| formula | space group | theory | result |
|---|---|---|---|
| thortveitite (Sc2Si2O7) | C2/m | DFT-r2SCAN | mean onsite force constant of the scandium atoms 259 N/m; mean onsite force constant of the silicon atoms 722 N/m; mean onsite force constant of the oxygen atoms 317 N/m |
| Ba4Y2Cu6O13 | Pmmm | DFT-r2SCAN | 0 K compliance matrix element S11 5.61 1/TPa; 0 K compliance matrix element S22 5.95 1/TPa; 0 K compliance matrix element S33 8.92 1/TPa; 0 K compliance matrix element S12 -2.40 1/TPa; 0 K compliance matrix element S13 -1.33 1/TPa; 0 K compliance matrix element S23 -1.39 1/TPa |